DFT results

Ga₂In₃BSb₆ in P3m1, #156, biaxial ε_∥ = -2%, (11-20) plane / rMS-RPBEl / volume per atom 29.9 Å³ per atom
AlAuPd₂ in P4/mmm, #123 / DFT (PBEsol) / volume per atom 14.8 Å³ per atom
Pd5Al in Pmmn / hybrid DFT (HSE06) / theoretical E_g 0.00 eV
RuTi3Al4 in P4/mmm / hybrid DFT (HSE06) / theoretical E_g 0.00 eV
Ge6SSe4Te in Cm, at 1.5 GPa / DFT (r2SCAN) / theoretical E_g 0.29 eV
stannite-type ZnCu₂SiTe₄, under biaxial strain of +2.4% in the (001) plane, other dimensions fixed / M06-HF / theoretical E_g 5.70 eV; vs experiment: unstrained ZnCu2SiTe4 (tetragonal, I-42m): band gap 1.47 eV
Zr₂HfS₃Se₃ in Cm, #8 / r2SCAN+D3(BJ) / volume per atom 23.9 Å³ per atom
C4H8N10O8 in P-1, +1.6% biaxial strain in the (010) plane, other dimensions held / HSE06+D3(BJ) (remark: doubtful) / hole conductivity effective mass (directional harmonic mean) 8.065 mₑ
RuRh2Al3 in P4/mmm / DFT (PBEsol) (remark: doubtful) / density of states N(E) averaged over approximately E_F ± 0.2 eV 0.293 states/eV per atom
BiSn₃Rh₆Sr in P-6m2, #187 / WC / density of states N(E) averaged over approximately E_F ± 0.4 eV 0.496 states/eV per atom
Sr2Zr3O8 in C2/m, at 4 GPa / hybrid DFT (HSE06) / volume per atom 14.8 Å³ per atom
Cd2SnS3 in P-3m1 / DFT (PBEsol) / volume per atom 21.1 Å³ per atom